Simulation summary

At the r²SCAN+rVV10//rev-vdW-DF2 level, Rh(acac)(cod) adsorbed on Rh(211) precovered with 11.2 H per nm² (1.78 nm² cell, acac: acetylacetonate, cod: 1,5-cyclooctadiene) (remark: the same calculation in rev-vdW-DF2 missed its lab check on clean surfaces; the slab's lower magnetic state isn't used) shows an adsorption energy (negative if bound) of -3.06 eV and a change in adsorption energy from the clean surface (positive if weaker) of 1.19 eV.
At the rev-vdW-DF2//r²SCAN+rVV10 level, acetic acid adsorbed on chlorinated α-Al2O3(0001), with 5.1 terminal Cl and 5.1 bridging OH per nm² (molecular adsorption, coverage 0.73 nm⁻²) (remark: not checked against measurements) shows an adsorption energy (negative if bound) of -1.01 eV.
According to r²SCAN+rVV10//rev-vdW-DF2, CH$_{3}$F on the (101) face of Al/Cu-terminated θ-CuAl$_{2}$ (remark: the same calculation in rev-vdW-DF2 missed its lab check) has an adsorption energy (negative if bound) of -0.23 eV and a formation energy (against CH4(g), HF(g) and H2(g)) of 0.97 eV.
At the RPBE-D3//r²SCAN+rVV10 level, SiHMe3 adsorbed on Si0.5Ge0.5(100), with OH on each dimer's Si and H on its Ge, on alternate sides of the row (molecular adsorption, coverage 0.82 nm⁻²) (remark: not checked against measurements; one random arrangement of the alloy; at best metastable, as a reacted form is lower in r2SCAN+rVV10) shows an adsorption energy (negative if bound) of -0.40 eV.
According to rev-vdW-DF2, MoOCl$_{4}$ adsorbed on Mo(321) with an Al precoverage of 5.4 nm⁻² (lateral cell area: 1.11 nm²) (remark: this method missed its lab check on clean surfaces; an adsorbed state may be short-lived; it may split as it lands) has an adsorption energy (negative if bound) of -5.19 eV and a change in adsorption energy from the clean surface (positive if weaker) of 1.67 eV.
At the r²SCAN+rVV10 level, NH$_{2}$ adsorbate on a fluorinated wz-ZnO(0001) slab with 5.6 bridging F per nm² (molecular adsorption, coverage 0.92 nm⁻²) (remark: not checked against measurements; the gap nearly closes, so it's sensitive to the cell and method; the slab has an unscreened polarization field) shows an adsorption energy (negative if bound) of -1.12 eV.
At the RPBE-D3//r²SCAN+rVV10 level, SiH3(NMe2) adsorbed on AlN(0001), with OH on three in four of the top Al atoms and H2O on the rest (molecular adsorption, coverage 1.00 nm⁻²) (remark: not checked against measurements; the slab has an unscreened polarization field; the surface is metastable, as it has a lower form; at best metastable, as a reacted form is lower in r2SCAN+rVV10) shows an adsorption energy (negative if bound) of -0.53 eV.
At the optB88-vdW//rev-vdW-DF2 level, HCHO adsorbed on Ru(0001) with an O precoverage of 11.8 nm⁻² (lateral cell area: 1.02 nm²) (remark: the same calculation in rev-vdW-DF2 missed its lab check on clean surfaces) shows an adsorption energy (negative if bound) of -0.46 eV and a change in adsorption energy from the clean surface (positive if weaker) of 0.90 eV.
According to HSE06-D3//r²SCAN+rVV10, SiMe2(NMe2)2 adsorbed on bare GaAs(110) (molecular adsorption, coverage 0.74 nm⁻²) (remark: the same calculation in r2SCAN+rVV10 missed its lab check) has an adsorption energy (negative if bound) of -1.27 eV.
According to HSE06-D3//r²SCAN+rVV10, Zr(NMe2)4 adsorbed on GaN(0001), with OH on three in four of the top Ga atoms and H2O on the rest (molecular adsorption, coverage 0.95 nm⁻²) (remark: not checked against measurements; the slab has an unscreened polarization field; the surface is metastable, as it has a lower form; at best metastable, as a reacted form is lower in r2SCAN+rVV10) has an adsorption energy (negative if bound) of -1.19 eV.
According to RPBE//rev-vdW-DF2, adsorbed Si$_{3}$H$_{8}$ on the Si-terminated tetragonal-phase WSi$_{2}$(112) slab with a preadsorbed CO coverage of 9.6 nm⁻² (lateral cell area: 1.24 nm²) (remark: the same calculation in rev-vdW-DF2 missed its lab check on clean surfaces; the surface itself rearranges; the layer rearranges into a lower form than its reference; the layer has a lower arrangement that the search missed; the search may have missed a lower arrangement of the layer; may include a further rebuilding of the surface; the layer is metastable) has an adsorption energy (negative if bound) of 0.27 eV and a change in adsorption energy from the clean surface (positive if weaker) of -0.01 eV.
At the rev-vdW-DF2//r²SCAN+rVV10 level, HfCp(NMe2)3 adsorbed on bare InP(110) (coverage 0.68 per nm², intact) (remark: the same calculation in r2SCAN+rVV10 missed its lab check) shows an adsorption energy (negative if bound) of -1.11 eV.
According to vdW-DF2, acetylacetone in its enol form on bare Cu(110) (molecular adsorption, coverage 0.93 nm⁻²) (remark: the same calculation in r2SCAN+rVV10 missed its lab check) has an adsorption energy (negative if bound) of -0.64 eV.
According to optB88-vdW//rev-vdW-DF2, C2H2 adsorbed on Ir(100) (remark: the same calculation in rev-vdW-DF2 missed its lab check) has an adsorption energy (negative if bound) of -3.55 eV and a formation energy (against CH4(g) and H2(g)) of 0.88 eV.
According to r²SCAN+rVV10//rev-vdW-DF2, Al(dmap)(CH3)2 adsorbed on Al/Cu-terminated η2-CuAl(001) (axes b < c < a) (dmap: 1-dimethylamino-2-propoxide) (remark: the same calculation in rev-vdW-DF2 missed its lab check) has an adsorption energy (negative if bound) of -2.15 eV and a formation energy (against Al(s), CH4(g), H2O(g), NH3(g) and H2(g)) of 2.63 eV.
At the RPBE//rev-vdW-DF2 level, AlCpCl2 adsorbed on Al-terminated NiAl(100) (remark: the same calculation in rev-vdW-DF2 missed its lab check; an adsorbate's ring lies on the surface, and has nearly left its metal; some starts fell apart, so it may be short-lived) shows an adsorption energy (negative if bound) of -1.71 eV and a formation energy (against Al(s), CH4(g), HCl(g) and H2(g)) of 2.71 eV.